First-principles data

* gamma-AlTi (110) surface (P4/mmm, No. 123), film 6.0 angstroms in thickness: DFT (LDA) DOS within ~0.2 eV of E<sub>F</sub> 1.312 states/eV per atom
* tetragonal lanthanum cobalt germanide (LaCo<sub>2</sub>Ge<sub>2</sub>) (I4/mmm, No. 139): DFT (r2SCAN) DOS within ~0.2 eV of E<sub>F</sub> 0.734 states/eV per atom